Calculated properties

With r²SCAN+rVV10, we obtain for the reaction Ru(tmm)(CO)2* + H2 → RuH(CO)2(tmm·H)* (and then RuC6H8O2 leaves to the gas) on amorphous HfO2 with 6.7 OH per nm², carrying the product of Ru(tmm)(CO)3 → Ru(tmm)(CO)2* + CO (simulation cell cross-section 1.19 nm²) (remark: not checked against measurements; one patch of a glass that a learned potential made) an E_TS − E_IS, with the adsorbed state as initial state (IS) of 0.75 eV, a ΔE_TS (vs. separated reactants) of 0.62 eV, a reaction energy to the adsorbed products relative to the separated reactants (annealed surface) of -0.72 eV, a ΔE_rxn (separated reactants → separated products, surface annealed) of 0.10 eV and an E_des of the gaseous product of 0.82 eV.